tetragonal Cd4BeTe5 (No. 82), 2 GPa / r²SCAN+D3(BJ) (remark: without LO-TO splitting) / highest phonon wavenumber at q = 0 (without LO–TO splitting) 447 cm-1
trigonal GaNaSbH (No. 156) / DFT (PBEsol) (remark: without LO-TO splitting) / highest phonon wavenumber at q = 0 (without LO–TO splitting) 1534 cm-1
rhombohedral Al3GaP2Sb2 (No. 160), +1.2% shear, axes [11-20] and [1-100] / PET-MAD-S 1.6 (machine-learned potential) (remark: without LO-TO splitting) / highest phonon wavenumber at q = 0 (without LO–TO splitting) 433 cm-1
monoclinic Zn2Sb2O7 (No. 15) / SevenNet-0 (machine-learned potential) (remark: without LO-TO splitting) / highest phonon wavenumber at q = 0 (without LO–TO splitting) 839 cm-1
orthorhombic AlTi3 (No. 59) / r2SCAN meta-GGA (remark: without LO-TO splitting) / highest phonon wavenumber at q = 0 (without LO–TO splitting) 340 cm-1
CsKAg2O4 (C2), -3% biaxial strain in the (001) plane, other dimensions held / r²SCAN+D3(BJ) (remark: without LO-TO splitting) / highest phonon wavenumber at q = 0 (without LO–TO splitting) 605 cm-1
rhombohedral Bi2YLa (No. 166), under biaxial strain of +1% in the (10-10) plane, other dimensions fixed / r2SCAN meta-GGA (remark: without LO-TO splitting) / highest phonon wavenumber at q = 0 (without LO–TO splitting) 155 cm-1
rhombohedral GaNb2P (No. 166) / HSE12 (remark: without LO-TO splitting) / highest phonon wavenumber at q = 0 (without LO–TO splitting) 442 cm-1
LuGa3Al2P6 (P3m1) / MACE-MPA-0 (machine-learned potential) (remark: without LO-TO splitting) / highest phonon wavenumber at q = 0 (without LO–TO splitting) 441 cm-1
trigonal PbInScI6 (No. 149) / DFT-LDA (remark: without LO-TO splitting) / highest phonon wavenumber at q = 0 (without LO–TO splitting) 202 cm-1
monoclinic Zn6Se2Te3S (No. 5) / r2SCAN meta-GGA (remark: without LO-TO splitting) / highest phonon wavenumber at q = 0 (without LO–TO splitting) 211 cm-1
chalcopyrite ZnGeSb2, -1.5% (001) biaxial strain / DFT (PBEsol) (remark: without LO-TO splitting) / highest phonon wavenumber at q = 0 (without LO–TO splitting) 226 cm-1